Calculated properties

clean zincblende ZnS(110), etch step NF3(g) → F (on 1 Zn) + NF2 (on 1 S) (NF3 breaking its N-F bond), lateral cell area of 1.22 nm² | HSE06-D3(BJ)//r²SCAN+rVV10 (remark: not checked against measurements) | adsorption energy before reaction (negative if bound): -0.22 eV | reaction energy (from the separated reactants to the product): -0.10 eV
Br adsorbed on clean Nb(110), coverage 9.8 nm⁻², reaction Br(g) → Br(surface), lateral cell area of 0.92 nm² | rev-vdW-DF2//r²SCAN+rVV10 (remark: r2SCAN+rVV10 missed its lab check) | mean reaction energy (from zero up to this coverage): -3.78 eV
hydroxyl-covered monoclinic ZrO2(001) with 7.5 bridged OH groups per nm², band of the bend of OH bonded to two Zr (the 2nd highest in wavenumber of 4 such; 4 modes per cell), lateral cell size 1.1 nm² | DFT-PBEsol (remark: not checked against measurements) | infrared intensity (per cell, field normal to the surface): 130 km/mol
fluorite CaF2, F_i–La_Ca center, charge-state-specific ground-state geometry | DFT-HSE06 (remark: the supercell may bias an open shell's anisotropy; not checked against measurements) | transition level above the valence band top at a hydrostatic volume change of -1.5% (+1/0): 1.219 eV | transition level above the valence band top at a hydrostatic volume change of +1.5% (+1/0): 1.258 eV | transition level above the valence band top at -2% biaxial strain in the (001) plane in the most favourable orientation (+1/0): 1.129 eV | transition level above the valence band top at +2% biaxial strain in the (001) plane in the most favourable orientation (+1/0): 1.155 eV | transition level above the valence band top at -1% strain under uniaxial stress along [110] in the most favourable orientation (+1/0): 1.240 eV | transition level above the valence band top at +1% strain under uniaxial stress along [110] in the most favourable orientation (+1/0): 1.243 eV
β-Si3N4(0001) functionalized with NH2 at 6.0/nm² and NH at 6.0/nm², band of the antisymmetric N-H stretch of NH2 bonded to Si (one mode per cell) at the reacting site after the step N-H* + HfBr4 → N-HfBr3* + HBr, lateral cell size 1.5 nm² | DFT-PBEsol (remark: such values missed their lab check in r2SCAN+rVV10; the product may have lower forms) | harmonic wavenumber: 3507 cm-1
a-In-Ga-O (cation ratio In:Ga = 1:5), Ga atom (neighbours O at 1.82, 1.86, 1.87 and 1.93 Å; nearest metal Ga at 2.88 Å; 2.46 Å from the defect) at interstitial H (charge +1; as a hydroxyl; nearest metals Ga at 2.5 Å, In at 2.6 Å, Ga at 2.6 Å, Ga at 2.7 Å and In at 2.8 Å) | DFT-r2SCAN (remark: such values missed their lab check; a learned potential made the glass) | quadrupole coupling C_Q of ⁷¹Ga: 22.2 MHz | field-gradient asymmetry η: 0.11
reaction Ni(CH2CHCH2)(Cp)* → Ni(CH2CHCH2)* + (Cp)* on Si-terminated NiSi2(111) precovered with 7.8 Cl per nm², simulation cell of 1.15 nm² in the surface plane | rev-vdW-DF2 (remark: this method missed its lab check on clean surfaces' barriers; the surface itself rearranges; the layer rearranges into a higher form than its reference, and a lower one may exist; DFT didn't follow the whole path) | activation barrier from the adsorbed reactant: 2.62 eV | energy of the transition state relative to the gas-phase reactant: 1.96 eV
a shorted capacitor of polar (Pca21) HfO2 (001) between Ti-ended TiN(111) electrodes, 8 cation planes thick, rock-salt TiN strained to fit the film, abrupt single-domain model, polarization counted from cubic fluorite, with 1/2 F added for each outermost cation at its top interface, polarized away from the top interface, at the interface that the polarization points away from | r²SCAN+rVV10 (remark: not checked against measurements) | areal density of contacts from the film's O to the electrode's Ti: 21.7 per nm² | shortest length of contacts from the film's O to the electrode's Ti: 2.01 Å | mean length of contacts from the film's O to the electrode's Ti: 2.17 Å | areal density of contacts from the film's F to the electrode's Ti: 3.8 per nm² | shortest length of contacts from the film's F to the electrode's Ti: 2.03 Å | mean length of contacts from the film's F to the electrode's Ti: 2.08 Å
reaction HfCp2Cl2(g) + SiH3N(CH3)2(g) → HfSi(s) + 2 CpH(g) + CH3NCH2(g) + 2 HCl(g) | r²SCAN+rVV10//rev-vdW-DF2 (remark: this method missed its lab check, putting depositions too far uphill) | electronic reaction energy: 5.40 eV | reaction free energy with each gas at 1 bar (200 °C): 3.15 eV | reaction free energy with each gas at 1 bar (300 °C): 2.72 eV | reaction free energy with each gas at 1 bar (400 °C): 2.29 eV
a shorted capacitor of polar (Pca21) Hf0.5Zr0.5O2 (001) between O-ended IrO2(100) electrodes, 8 cation planes thick, ordered alloy, rutile IrO2 strained to fit the film, abrupt single-domain model, polarization counted from cubic fluorite, with 1 O added for each outermost cation at its top interface, at the top electrode | LDA on r²SCAN+rVV10 geometries (remark: the same calculation in r2SCAN+rVV10 missed its lab check; carriers spilled into the film in r2SCAN+rVV10, so barriers and fields reflect a pinned band edge, not the interface; includes any change in the interface's bonding) | change in the electron barrier on polarization switching (pointing away from the electrode minus toward it): -1.14 eV
diamond-cubic Ge (space group Fd-3m, no. 227), N_Ge–In_Ge center, at the measured lattice, charge -1, spin 1/2, about C3v symmetry, nucleus: Ge with 4 Ge at 2.45 to 2.46 Å, 9.72 Å from the atom with the most spin, mean of 3 alike | DFT-HSE06 (remark: the cell is far too small for this state; sensitive to the k-mesh; rough, as it's sensitive to the k-mesh; the isotropic part lacks core polarization) | isotropic ⁷³Ge hyperfine coupling a: -6.79 MHz | axial ⁷³Ge hyperfine coupling b (A∥ = a + 2b): -0.13 MHz
β-Ga2O3 (space group C2/m), Be on Ga's site next to C on O's site, charge 0, spin 1/2, on the Ga site with 4 O at a mean 1.84 Å and the O site with 3 Ga at a mean 1.87 Å, about C1 symmetry, nucleus: Ga with 3 O at 1.83 to 1.89 Å and 1 C at 1.96 Å, 1.96 Å from the atom with the most spin | DFT-HSE06 (remark: this charge is never the stable one; the isotropic part lacks core polarization) | principal ⁶⁹Ga hyperfine value (smallest in size): -21.5 MHz | principal ⁶⁹Ga hyperfine value (middle in size): -51.8 MHz | principal ⁶⁹Ga hyperfine value (largest in size): -56.3 MHz
a-InGaZnO4 (cooling rate 270 K/ps), O atom (neighbours Zn at 1.90 Å (which has 4 O), Zn at 1.95 Å (4 O), In at 2.09 Å (5 O), Zn at 2.09 Å (5 O); 3.29 Å from the defect) at an O vacancy (charge 0; the missing O was bonded to 1 In, 1 Ga and 1 Zn; nearest metals Ga at 1.6 Å, In at 2.4 Å, Zn at 2.5 Å, Zn at 2.8 Å and In at 3.0 Å), broadening width 1 eV, energies corrected to reproduce the experimental peak in ZnO | r²SCAN with half a core hole (remark: not checked against measurements; a learned potential made the glass; it may ionize in a larger cell) | peak cross-section of the O K-edge absorption (1st of 4 peaks): 0.78 Mb | peak cross-section of the O K-edge absorption (2nd of 4 peaks): 0.80 Mb | peak cross-section of the O K-edge absorption (3rd of 4 peaks): 1.12 Mb | peak cross-section of the O K-edge absorption (4th of 4 peaks): 0.59 Mb
bare anatase TiO2(101), F atom (bonded to Cl) of intact adsorbed ClF3, coverage 0.86 per nm² | PBEsol ΔSCF on r²SCAN+rVV10 geometries (remark: its lab check passed, but had no case like this; at best metastable, as a reacted form is lower; less sure, as electrons probably drifted into a level that the hole pulls down) | core-level F 1s binding energy (from the vacuum level of the adsorbate-free surface, calibrated to one measured line): 690.71 eV
thermal ALD of Ru on Ru(0001) from Ru(hfac)2(CO)2, then AlH3(N(CH3)3), doses: 10 Pa for 2 s then 100 Pa for 10 s, with 5 s purges, hfac: hexafluoroacetylacetonate | a mean-field microkinetic model on RPBE//rev-vdW-DF2 (worse than guessing on published processes) (remark: this model missed its lab check; the model has no sink for the precursor's carbon, so any that stays limits growth; the cycles deposit an excess of the co-reactant's metal, with solid RuAl2 favoured; the co-reactant alone keeps depositing its own metal) | net Ru growth per cycle (200 °C): 0.00 atoms/nm²
gas-phase dissociation Se(NH2)(NHtBu) → Se(NH2) + NHtBu | ωB97M-V//ωB97X-D3(BJ) (remark: not checked against measurements) | bond dissociation energy at 0 K: 2.16 eV